DFT results

intermetallic FeCo4Ni4 (001) in #139, 6.9-Å-thick slab / HSE06 hybrid DFT (remark: doubtful: the run may have ended in a false, metastable or unconverged electronic or spin state) / work function: 4.2 eV
ThBrCl in #11, two-dimensional crystal, 2-layer slab / r2SCAN+D3(BJ) / nearest-neighbor distance averaged over all atoms: 2.937 Å / vertical height h between the lowest and highest atoms: 11.72 Å / average interlayer distance d: 7.373 Å
manganese cobalt oxide MnCoO4 in #74, Fe atom occupying a Mn lattice site, 1 of 4 replaced / r2SCAN+rVV10 (remark: doubtful: it includes the strain energy of another functional's geometry) / ΔE_sub: 1.7 eV
ruthenium silver oxide RuAgO3 in #47, neutral O interstitial, cell size N_atoms = 30 / HISS / electronic density of states near the Fermi level (within about 0.4 eV): 0.206 states/eV per atom
Ca2Mg3Ga in R-3m, Si substituting for Ga, 25% Si / OFR2 / electronic density of states near the Fermi level (within about 0.4 eV): 0.594 states/eV per atom
full-Heusler FeCo2Ga, Si atom occupying a Ga lattice site, 1 of 8 replaced / DFT (PBEsol) / electronic density of states near the Fermi level (within about 0.4 eV): 0.540 states/eV per atom / DOS spin polarization near E_F: -22.03 % / net μ_spin per cell: 40.65 μ_B / largest local spin magnetic moment μ_spin: 2.791 μ_B
intermetallic Pd2AgZn6 (10-10) in #189, 6.4-Å-thick slab / r2SCAN meta-GGA / electronic density of states near the Fermi level (within about 0.2 eV): 0.383 states/eV per atom
intermetallic Pt2NiIn4 in #166 / PET-OMat-S (machine-learned potential) / isotropic shear modulus μ (Hill approximation): 21.52 GPa / Hill Young's modulus E_H: 59.72 GPa / c11: 103.0 GPa / c12: 72.43 GPa / c13: 82.20 GPa / c33: 132.4 GPa